Calculated properties

r2SCAN on r2SCAN+rVV10 geometries predicts that a surface Ni atom (bonded to 4 Si, and to In of the adsorbate; level with the adsorbate-free surface's top heavy atom) beside reacted InCl3 (split into In (on Ni) and 3 × Cl (on Si)) on pristine NiSi(010) in the Pnma setting with b as the smallest lattice parameter (adsorption density 0.89 nm⁻²) (remark: the thin slab distorts; the surface is metastable, as it has a lower form; other products may be lower) has a ground-state q_Bader(Ni) of -0.63 e and a final-state partial charge on Ni from Bader analysis, including the charge of the core hole of -0.22 e.